First-principles data

Q: What does r²SCAN+rVV10 give for a (041)-oriented surface of O8PtSn3 (Pmn2_1) (remark: may be polar)?
A: The γ_surf is 1.6 J/m2.

Task: estimate the r²SCAN+rVV10 result for the (110) surface of CuHgBeGaTe4 (I-4).
Answer: γ_surf 0.4 J/m2

Task: estimate the DFT (r2SCAN) result for a (20-21)-oriented surface of B2BeSi2 (P6_3mc) (remark: may be polar).
Answer: γ_surf 2.1 J/m2

Task: estimate the r²SCAN+rVV10 result for the (0001) surface of AcO (P-3m1).
Answer: γ_surf 0.4 J/m2

Q: What does r²SCAN+U+rVV10 give for a (110)-oriented surface of BiCu2O4 (I4_1/a)?
A: The γ_surf is 1.1 J/m2.

Q: What does r²SCAN+rVV10 give for a (001)-oriented surface of CaHg2Te4Zn (I-42m)?
A: The γ_surf is 0.2 J/m2.

Q: What does DFT (r2SCAN) give for the (100) surface of Zr4N5 (I4/m)?
A: The γ_surf is 1.5 J/m2.

Q: What does DFT (r2SCAN) give for the (2-1-13) surface of Ta9Nb7C12N6 (P-31m)?
A: The γ_surf is 1.6 J/m2.